Mg7Pd2Zn [P3m1] was studied in r²SCAN, where its mean atoms-in-molecules (AIM) basin volume for Mg equals 8.1 Å^3, its mean atoms-in-molecules (AIM) basin volume for Pd equals 49.5 Å^3 and its mean atoms-in-molecules (AIM) basin volume for Zn equals 44.8 Å^3.
La3AlS6 [Cmc21] was studied in r2SCAN+rVV10, where its mean atoms-in-molecules (AIM) basin volume for La equals 21.2 Å^3, its mean atoms-in-molecules (AIM) basin volume for Al equals 5.4 Å^3 and its mean atoms-in-molecules (AIM) basin volume for S equals 31.6 Å^3.